First-principles data

Calculations on NiF3 (R-3) (element: Ni) with r2SCAN+U (U by linear response) yield an energy gap E_g in r2SCAN+U (Hubbard parameter computed with the same functional, without V) of 0.98 eV.